formula & system & method & remark & reaction enthalpy at 298 K [eV] \\
\hline
the reaction Rh(Me-amd)(CO)2(g) + 3 O2(g) → Rh(s) + 4 CO2(g) + 2 HCN(g) + 7/2 H2(g) & Me-amd: N,N'-dimethylacetamidinate & ωB97M-V with measured sublimation enthalpies & this method missed its lab check & -11.11 \\
reaction Ru(CH2CHCHCH2)(PhEt)(g) + H2(g) → Ru(s) + PhEt(g) + 2 C2H4(g) & PhEt: ethylbenzene & ωB97M-V with measured sublimation enthalpies & this method missed its lab check & -1.21 \\
reaction MoO2(acac)2(g) + 7/4 BH3(g) → Mo(s) + 7/4 BH2OC(CH3)(CHC(CH3)(O))(g) + 5/4 CO2(g) + 7/4 H2(g) & acac: acetylacetonate & CCSD(T) with measured sublimation enthalpies & - & -2.39 \\
reaction Ir(acac)3(g) + 9 NH3(g) → Ir(s) + 9 HCN(g) + 6 CO(g) + 39/2 H2(g) & acac: acetylacetonate & ωB97M-V with measured sublimation enthalpies & this method missed its lab check & 22.37 \\
reaction NiCp2(g) + 3 SiH2I2(g) → NiSi2(s) + SiI2(g) + 5 C2H2(g) + 2 H2(g) + 2 HI(g) + 2 I(g) & - & ωB97M(2) with measured sublimation enthalpies and rev-vdW-DF2's formation energy of the solid & the same calculation in ωB97M-V missed its lab check & 14.41 \\